{"compound": "Zn₄CdTe₅", "space_group": "I-4m2, no. 119", "system": "+1% uniaxial strain along [001], other dimensions held", "method": "LDA", "mean nearest-neighbour distance [Å]": 2.631, "d_min(Te–first shell) [Å]": 2.612, "maximum first-shell bond length around tellurium [Å]": 2.767}
{"compound": "NbHf₂TiSi₄", "space_group": "Pmmm, no. 47", "system": "+1.6% biaxial strain in the (100) plane, other dimensions held", "method": "PBEsol", "mean nearest-neighbour distance [Å]": 2.640, "d_min(Si–first shell) [Å]": 2.599, "maximum first-shell bond length around silicon [Å]": 3.062}